Ag5Zn6Al (C2/m) was studied in DFT-r2SCAN, where its interband ε_2 at 0.5 eV equals 91, its interband ε_2 at 0.75 eV equals 43, its interband ε_2 at 1 eV equals 31, its interband ε_2 at 1.25 eV equals 30, its interband ε_2 at 1.5 eV equals 25 and its interband ε_2 at 2 eV equals 19.
Within DFT-r2SCAN, ScPtIn (Pnma) is found to have an interband ε_2 at 0.5 eV of 50, an interband ε_2 at 0.75 eV of 49, an interband ε_2 at 1 eV of 38, an interband ε_2 at 1.25 eV of 27, an interband ε_2 at 1.5 eV of 23 and an interband ε_2 at 2 eV of 17.
CuInTiTe3 (P21/m) was studied in r2SCAN+rVV10, where its interband ε_2 at 3 eV equals 14 and its interband ε_2 at 5 eV equals 8.7.
Within DFT-r2SCAN, TiNiSi-type LaPtSn (Pnma) is found to have an interband ε_2 at 0.5 eV of 35, an interband ε_2 at 0.75 eV of 28, an interband ε_2 at 1 eV of 26, an interband ε_2 at 1.25 eV of 22, an interband ε_2 at 1.5 eV of 19 and an interband ε_2 at 2 eV of 12.
La2YCu2Al7 (R-3m) was studied in DFT-r2SCAN, where its interband ε_2 at 3 eV equals 17 and its interband ε_2 at 5 eV equals 8.5.
Y5NiGa2 (Pbam) was studied in DFT-r2SCAN, where its interband ε_2 at 3 eV equals 9.7 and its interband ε_2 at 5 eV equals 6.7.
Within DFT-r2SCAN, Y7Ir2Se2 (Imm2) is found to have an interband ε_2 at 0.5 eV of 44, an interband ε_2 at 0.75 eV of 35, an interband ε_2 at 1 eV of 31, an interband ε_2 at 1.25 eV of 26, an interband ε_2 at 1.5 eV of 18 and an interband ε_2 at 2 eV of 12.
SrAg2Au (Cmcm) was studied in DFT-r2SCAN, where its interband ε_2 at 0.5 eV equals 42, its interband ε_2 at 0.75 eV equals 53, its interband ε_2 at 1 eV equals 32, its interband ε_2 at 1.25 eV equals 25, its interband ε_2 at 1.5 eV equals 23 and its interband ε_2 at 2 eV equals 13.
Within DFT-r2SCAN, LiTiTe2 (P-3m1) is found to have an interband ε_2 at 3 eV of 8.3 and an interband ε_2 at 5 eV of 6.1.
Within r2SCAN+rVV10, HfBi2 (I4/mcm) is found to have an interband ε_2 at 0.5 eV of 47, an interband ε_2 at 0.75 eV of 41, an interband ε_2 at 1 eV of 34, an interband ε_2 at 1.25 eV of 36, an interband ε_2 at 1.5 eV of 29 and an interband ε_2 at 2 eV of 30.
La3Ag6In5 (Immm) was studied in DFT-r2SCAN, where its interband ε_2 at 3 eV equals 8.7 and its interband ε_2 at 5 eV equals 7.0.
Ca6MgAl (I4/mmm) was studied in DFT-r2SCAN, where its interband ε_2 at 0.5 eV equals 64, its interband ε_2 at 0.75 eV equals 33, its interband ε_2 at 1 eV equals 26, its interband ε_2 at 1.25 eV equals 21, its interband ε_2 at 1.5 eV equals 9.5 and its interband ε_2 at 2 eV equals 4.7.
Within DFT-r2SCAN, YZrGe4 (Amm2) is found to have an interband ε_2 at 0.5 eV of 58, an interband ε_2 at 0.75 eV of 40, an interband ε_2 at 1 eV of 34, an interband ε_2 at 1.25 eV of 32, an interband ε_2 at 1.5 eV of 29 and an interband ε_2 at 2 eV of 19.
Within DFT-r2SCAN, Ba3Ag2Sn9 (Immm) is found to have an interband ε_2 at 3 eV of 16 and an interband ε_2 at 5 eV of 4.4.
Y4CuC2S (P-6m2) was studied in DFT-r2SCAN, where its interband ε_2 at 3 eV equals 8.4 and its interband ε_2 at 5 eV equals 5.0.
Tm3Pd4Ge4 (Immm) was studied in DFT-r2SCAN, where its interband ε_2 at 0.5 eV equals 29, its interband ε_2 at 0.75 eV equals 25, its interband ε_2 at 1 eV equals 16, its interband ε_2 at 1.25 eV equals 19, its interband ε_2 at 1.5 eV equals 19 and its interband ε_2 at 2 eV equals 16.
Within DFT-r2SCAN, Sc4IrPt3 (Pmmm) is found to have an interband ε_2 at 0.5 eV of 35, an interband ε_2 at 0.75 eV of 30, an interband ε_2 at 1 eV of 18, an interband ε_2 at 1.25 eV of 10, an interband ε_2 at 1.5 eV of 9.9 and an interband ε_2 at 2 eV of 7.5.
Within DFT-r2SCAN, SrMo2Si2C (P4/mmm) is found to have an interband ε_2 at 3 eV of 12 and an interband ε_2 at 5 eV of 8.0.
HfMo2Ga2 (P4/mbm) was studied in DFT-r2SCAN, where its interband ε_2 at 3 eV equals 19 and its interband ε_2 at 5 eV equals 11.
Within DFT-r2SCAN, La4Ni2GaGe4 (C2/m) is found to have an interband ε_2 at 3 eV of 14 and an interband ε_2 at 5 eV of 8.8.
Nb2CoPt (P4/mmm) was studied in DFT-r2SCAN, where its interband ε_2 at 0.5 eV equals 49, its interband ε_2 at 0.75 eV equals 45, its interband ε_2 at 1 eV equals 49, its interband ε_2 at 1.25 eV equals 45, its interband ε_2 at 1.5 eV equals 35 and its interband ε_2 at 2 eV equals 25.
Ni2RhPtSi2 (P4mm) was studied in DFT-r2SCAN, where its interband ε_2 at 0.5 eV equals 11, its interband ε_2 at 0.75 eV equals 16, its interband ε_2 at 1 eV equals 17, its interband ε_2 at 1.25 eV equals 16, its interband ε_2 at 1.5 eV equals 21 and its interband ε_2 at 2 eV equals 21.
Within DFT-r2SCAN, ScNi3Ge2 (P6/mmm) is found to have an interband ε_2 at 0.5 eV of 28, an interband ε_2 at 0.75 eV of 37, an interband ε_2 at 1 eV of 28, an interband ε_2 at 1.25 eV of 19, an interband ε_2 at 1.5 eV of 19 and an interband ε_2 at 2 eV of 14.
La2Mg4NiCu (Amm2) was studied in DFT-r2SCAN, where its interband ε_2 at 3 eV equals 9.2 and its interband ε_2 at 5 eV equals 4.9.
Within DFT-r2SCAN, SrAu6Ga2 (C2/m) is found to have an interband ε_2 at 3 eV of 7.8 and an interband ε_2 at 5 eV of 4.8.
Within r2SCAN+rVV10, SrPdZrTe3 (P21/m) is found to have an interband ε_2 at 3 eV of 10 and an interband ε_2 at 5 eV of 9.9.
HfZr3Se6 (C2/m) was studied in DFT-r2SCAN, where its interband ε_2 at 3 eV equals 4.0 and its interband ε_2 at 5 eV equals 8.6.
TaAu3 (P4/mmm) was studied in DFT-r2SCAN, where its interband ε_2 at 0.5 eV equals 61, its interband ε_2 at 0.75 eV equals 45, its interband ε_2 at 1 eV equals 32, its interband ε_2 at 1.25 eV equals 28, its interband ε_2 at 1.5 eV equals 20 and its interband ε_2 at 2 eV equals 15.
Ca3Mg3Zn8 (Immm) was studied in DFT-r2SCAN, where its interband ε_2 at 0.5 eV equals 92, its interband ε_2 at 0.75 eV equals 59, its interband ε_2 at 1 eV equals 44, its interband ε_2 at 1.25 eV equals 42, its interband ε_2 at 1.5 eV equals 33 and its interband ε_2 at 2 eV equals 14.
Within r2SCAN+rVV10, CaZnBi2 (P4/nmm) is found to have an interband ε_2 at 0.5 eV of 31, an interband ε_2 at 0.75 eV of 13, an interband ε_2 at 1 eV of 6.4, an interband ε_2 at 1.25 eV of 5.5, an interband ε_2 at 1.5 eV of 8.2 and an interband ε_2 at 2 eV of 13.
Y3Mg3Rh2Zn (P-62m) was studied in DFT-r2SCAN, where its interband ε_2 at 0.5 eV equals 101, its interband ε_2 at 0.75 eV equals 43, its interband ε_2 at 1 eV equals 35, its interband ε_2 at 1.25 eV equals 35, its interband ε_2 at 1.5 eV equals 28 and its interband ε_2 at 2 eV equals 19.
VFeCoGe (F-43m) was studied in DFT-r2SCAN, where its interband ε_2 at 3 eV equals 21 and its interband ε_2 at 5 eV equals 9.4.